Simulation summary

compound  symmetry  case  theory  result
Mg2RhAs  F-43m  -  r2SCAN  net magnetic moment 0.0 μB per atom
Zr5OsIr2  Amm2  -  r2SCAN  volume 19 Å³ per atom
Ni2TiTe3  P21/m  (10-1) surface  r2SCAN+rVV10  work function 4.9 eV
β-thorium orthosilicate  -  -  HSE06  computed least direct gap 7.03 eV
LiTl2CuSe4  I-4  -  HSE06  formation energy -0.5 eV per atom
Mg5SeS4  I4/mmm  -  DD-r2SCANH with spin-orbit coupling  computed band gap 4.3 eV
La3ZnO  Imma  -  r2SCAN+rVV10  net magnetic moment 0.0 μB per atom
K2AuP  Cmcm  -  an optimally tuned hybrid (PBE-based, with a spin-orbit correction)  computed excess of the least direct gap over the band gap, by the optimally tuned hybrid 0.00 eV
Y3BiS6  P2_1/m  substitutional Ge on the Bi site (Ge_Bi)  the study of a defect in HSE06 (with r2SCAN's lattice and size correction)  defect's donor level by HSE06, below the conduction-band bottom 1.66 eV; defect's acceptor level by HSE06, above the valence-band top 0.96 eV; defect's deepest level by HSE06, from the nearer band edge 0.96 eV
Be2SnGeP4  I-4  -  r2SCAN with spin-orbit coupling  split-off energy of the valence edge in r2SCAN 0.096 eV; spin splitting at the valence edge in r2SCAN 0.000 meV; linear coefficient of the valence edge's spin splitting in r2SCAN 0.00 eV Å; share of Rashba's pattern in the valence edge's spins in r2SCAN 0.00 %; spin splitting at the conduction edge in r2SCAN 0.000 meV
La6CoPb2  Amm2  -  r2SCAN  shear modulus 23 GPa; Young's modulus 58 GPa
durangite (NaAl(AsO4)F)  -  -  r2SCAN+rVV10  bulk modulus 109 GPa
La3GaO6  Cmc2_1  Cl at an interstitial site (Cl_i)  the study of a defect (r2SCAN, against HSE06's band edges)  defect's formation energy in mid-gap, under the growth that favours it 3.12 eV; interstitial's formation energy in mid-gap, from its element 1.30 eV
ordered ZnGeAs0.5P1.5  C2  -  derived from a search for surface states (r2SCAN)  share of the crystal's semilocal gap that the face keeps 47 %
PdGeS  Pca2_1  -  DD-RSH-CAM with spin-orbit coupling  computed excess of the least direct gap over the band gap by DD-RSH-CAM 0.44 eV
tetragonal LaVO4  I41/amd  neutral O vacancy  r2SCAN  change of the net moment by a vacancy 0.00 μB